DFT results

* monoclinic Cr5 O12 in P21/c: r2SCAN+U magnetic moment per atom 0.0 μ_B/atom
* orthorhombic As1 Ga1 S3 in Cmc21: rev-vdW-DF2 magnetic moment per atom 0.0 μ_B/atom
* tetragonal O7 Pb1 Ti3 in I-4m2: r2SCANh magnetic moment per atom 0.0 μ_B/atom
* TcI3 in Pmmn: r2SCAN+rVV10 magnetic moment per atom 0.0 μ_B/atom
* trigonal Ba2 O12 Ta2 Ti1 W1 in P3: r2SCANh magnetic moment per atom 0.0 μ_B/atom
* rhombohedral O3 Ti1 V1 in R-3: r²SCAN magnetic moment per atom 0.0 μ_B/atom
* SmBi8 in P-3m1: r2SCAN+rVV10 (remark: 4f moments left out) magnetic moment per atom 0.0 μ_B/atom
* CoNiGa8 in P4/mmm: r²SCAN magnetic moment per atom 0.0 μ_B/atom